Simulation summary

[DFT-r2SCAN] V_O–La complex (2 La in place of 2 Hf adjacent to the vacancy) near the HfO₂/In₂O₃ interface (both amorphous), 0.0 Å into the amorphous HfO2 from interface 1 (remark: one site in one model; the defect moves or rebonds away from this site; the same calculation in HSE06 missed its lab check): Fermi level above the amorphous In₂O₃ VBM at which charge states +2 and 0 have equal formation energy = 0.38 eV